Calculated properties

amorphous SiO2 (low density), reaction Si-O + HF → Si-F + H-O of one molecule with one Si-O bond, lowest found in a search over such bonds by r2SCAN+rVV10 (remark: this method missed its lab check on reaction energies; the glass is a bond-switching model) → energy of reaction from the separated gas molecule and glass, negative when energetically favored -0.91 eV
H-covered Si(001)-2×1, with one As atom in the nearest like top site that isn't bonded to the site, reaction H* + H* → H2(g) (recombinative desorption) at the two atoms of one dimer (Si-H and Si-H), no H on As, 2.36 nm² cell by HSE06-D3(BJ)//r2SCAN+rVV10 (remark: not checked against measurements) → reaction energy to the separated products 2.18 eV, reaction energy to the adsorbed products, before desorption 2.10 eV, product desorption energy 0.08 eV
elementary step CCH2CH2CCCHCHC* + * → CCH2CH2C* + CCHCHC* on Ir(111) by rev-vdW-DF2 (remark: not checked against measurements) → ΔE of reaction with adsorbates at infinite separation -0.35 eV
the reaction BHCl2* → BCl2* + H* on Mo(110) by RPBE//rev-vdW-DF2 (remark: not checked against measurements) → ΔE of reaction with adsorbates at infinite separation 0.14 eV
surface reaction SiHF3* → SiF3* + H* on the Si-terminated MnP-type RhSi(011) surface (axes b < a < c) by RPBE//rev-vdW-DF2 (remark: not checked against measurements) → ΔE of reaction with adsorbates at infinite separation -0.64 eV
the reaction SiCl3N(CH3)2* → N(CH3)2* + SiCl3* on Si-terminated C49-TiSi2(021) (axes a < c < b) by RPBE//rev-vdW-DF2 (remark: not checked against measurements) → ΔE of reaction with adsorbates at infinite separation -0.37 eV
amorphous HfO2 with 6.7 OH per nm², reaction [CH3O3S]* + Hf(NMe2)4 → NMe2* + [CH3O3S]Hf(NMe2)3* (Hf(NMe2)4 = tetrakis(dimethylamido)hafnium) at a full inhibitor layer of methanesulfonic acid (bound by MeSO3H + OH* → CH3SO3* + H2O; 4.2 per nm²), less one molecule per cell,, 1.19 nm² cell by HSE06-D3(BJ)//r2SCAN+rVV10 (remark: not checked against measurements; in the adsorbed product the ligand only bridges to the surface; one patch of a glass that a learned potential made; the reference layer relaxed to a lower form) → reaction energy from the separated reactants to the adsorbed products -0.63 eV
H-covered Si(001)-2×1, with its top three layers of Ge, reaction H* + H* → H2(g) (recombinative desorption) at neighbouring atoms of two dimers in one row (Ge-H and Ge-H), 2.36 nm² cell by HSE06-D3(BJ)//r2SCAN+rVV10 with a ωB97M-V cluster correction (remark: not checked against measurements) → reaction energy to the separated products 1.81 eV
the reaction BOC(CH3)(CHC(CH3)(O))* → acac* + B* on Ru(10-11), acac: acetylacetonate by optB88-vdW//rev-vdW-DF2 (remark: not checked against measurements) → ΔE of reaction with adsorbates at infinite separation -0.03 eV
CHNH(a) → CNH(a) + H(a) on CoSi2(110)-Co/Si by optB88-vdW//rev-vdW-DF2 (remark: not checked against measurements) → ΔE of reaction with adsorbates at infinite separation 0.87 eV
H/Si(100)-(2×1) at one H per dimer atom, reaction Mo(CO)6 → Mo(CO)5* + CO, 1.18 nm² cell by ωB97M-V//r2SCAN+rVV10 (remark: not checked against measurements) → reaction energy from the separated reactants to the adsorbed products 0.03 eV, ΔE, separated reactants → separated products 0.27 eV, by-product desorption energy 0.24 eV
reaction (Cp)* → cyclo[CCHCHCHCH]* + H* on Rh(111) precovered with 3.0 I per nm², 1.01 nm² cell by rev-vdW-DF2 (remark: not checked against measurements) → ΔE of reaction with adsorbates at infinite separation 0.70 eV
non-crystalline RuO2 skin on Ru(0001) carrying 3.8 OH groups per nm² (native oxide of ruthenium, modelled), reaction OH* + AcOH → OAc* + H2O (AcOH = acetic acid), 1.57 nm² cell by optB88-vdW//r2SCAN+rVV10 (remark: not checked against measurements; its electronic state is in doubt; one patch of a glass that a learned potential made; the path is probably at a poor site) → reaction energy from the separated reactants to the adsorbed products -1.12 eV, ΔE, separated reactants → separated products -0.30 eV, by-product desorption energy 0.83 eV
AlH(CH3)2I* + TiI3* -> Al(CH3)2I* + TiHI3* on Al-terminated Al3Ti (110) by rev-vdW-DF2 (remark: this method puts whole depositions too far uphill; a bond is so stretched that an adsorbate may be little more than its pieces; an adsorbate has partly split) → ΔE of reaction with adsorbates at infinite separation -0.17 eV
reaction NH* + O* → OH* + N* on N/Ti-terminated TiN(100) by optB88-vdW//rev-vdW-DF2 (remark: not checked against measurements) → ΔE of reaction with adsorbates at infinite separation 1.12 eV
Cu2O(100) with 5.6 bridging OH/nm² (model of native copper oxide), reaction [C4H12NSi]* + Ru(tmm)(CO)3 → [C4H12NSi]Ru(tmm)(CO)2* + CO (Ru(tmm)(CO)3 = tricarbonyl(trimethylenemethane)ruthenium) at a full inhibitor layer of bis(dimethylamino)dimethylsilane (bound by SiMe2(NMe2)2 + H* → SiC4H12N* + C2H7N; 1.4 per nm²), 1.43 nm² cell by HSE06-D3(BJ)//r2SCAN+rVV10 (remark: not checked against measurements) → reaction energy from the separated reactants to the adsorbed products 0.52 eV, ΔE, separated reactants → separated products 0.82 eV
*CH3C(CH3)NCHCH → *CH3CCH3 + *CHCHN on the Si-terminated (111) facet of NiSi2 by r2SCAN+rVV10//rev-vdW-DF2 (remark: not checked against measurements) → ΔE of reaction with adsorbates at infinite separation 0.42 eV
the reaction Ru(CH3C(CH2)C(CH2)CH2)(CO)3* → Ru(CO)3* + CH3C(CH2)C(CH2)CH2* on Al-terminated RuAl(100) by r2SCAN+rVV10//rev-vdW-DF2 (remark: this method puts whole depositions too far uphill) → ΔE of reaction with adsorbates at infinite separation -1.25 eV
bare tungsten(110), reaction SiH2(NEt2)2 → SiH2(NEt2)* + NEt2* (SiH2(NEt2)2 = bis(diethylamino)silane), 1.13 nm² cell by RPBE//r2SCAN+rVV10 (remark: not checked against measurements) → reaction energy from the separated reactants to the adsorbed products -1.25 eV
BPSG oxide with atomic ratios B/Si = 3/14 and P/Si = 2/14 (simulation cell Si28B6P4O75), reaction P=O + NH3 → P(NH2)-OH of one molecule with one P=O bond, at one 1.45 Å bond picked for a low transition state, with the attacked P bonded to O at 1.45, O at 1.56, O at 1.57 and O at 1.58 Å, and the double bond's O to P at 1.45 Å, the 1st of 2 such by r2SCAN+rVV10 (remark: this method missed its lab check on reaction energies; the glass is a bond-switching model) → energy of reaction from the separated gas molecule and glass, negative when energetically favored 0.40 eV
amorphous WO3 with 4.1 OH/nm² (model of the native oxide on W), reaction RuO4 → RuO4 (which only trades O with the surface, and is left with no bond to it), 1.46 nm² cell by HSE06-D3(BJ)//r2SCAN+rVV10 (remark: not checked against measurements; a product has no bond to the surface, and might desorb; one patch of a glass that a learned potential made) → reaction energy from the separated reactants to the adsorbed products -0.62 eV
otherwise H-passivated GaN(0001) slab in which one Si replaces the nearest like top-layer atom not bonded to the reactive site, reaction CH3* + H* → CH4(g) (recombinative desorption) at two neighbouring top atoms (Ga-CH3 and Ga-H), H on three top atoms in four, 1.05 nm² cell by RPBE//r2SCAN+rVV10 (remark: not checked against measurements) → reaction energy to the adsorbed products, before desorption 1.83 eV
SiHF* → SiF* + H* on the Si-terminated tetragonal WSi2(112) surface by rev-vdW-DF2 (remark: not checked against measurements; the surface itself rearranges) → ΔE of reaction with adsorbates at infinite separation -0.12 eV
reaction Ni(CH2CHCH2)(Cp)* → Ni(CH2CHCH2)* + (Cp)* on Ni/Si-terminated NiSi(111) precovered with 13.0 Si per nm², 1.16 nm² cell by rev-vdW-DF2 (remark: this method puts whole depositions too far uphill) → ΔE of reaction with adsorbates at infinite separation -2.14 eV